DFT results

Formula, Case, Functional, Remark, Average distance from Ge to its nearest neighbors [Å], Ge displacement from the substitutional site [Å], Mean nearest-neighbour distance at the substitution site in the pristine host [Å], Mean lattice strain Δa/a on cell relaxation [%], Doping-induced linear strain coefficient β (ε = βN) [Å^3], Calculated energy gap change attributable purely to doping-induced lattice strain [eV]
germanium-doped In2O3 (Ia-3) containing 4.8×10²⁰ cm⁻³ of substitutional Ge_In (1.56% of that sublattice), "ordered neutral dopants, site coordinated by 6 O, undoped-host r2SCAN lattice, point symmetry -3", r²SCAN, "not checked against measurements; another form is close in energy, and other methods may prefer it", 1.958, 0.00, 2.183, -0.085, -1.79, 0.015